compound; symmetry; case; functional; remark; result
Ni₇Li₅; No. 25; -; HSE06; doubtful: it includes the strain energy of another functional's geometry; formation energy -0.02 eV per atom
Fr₂PtH₂; No. 139; Co atom occupying a Pt lattice site (Co_Pt), 1 in 5; HSE06; doubtful: it includes the strain energy of another functional's geometry; substitution energy 2.24 eV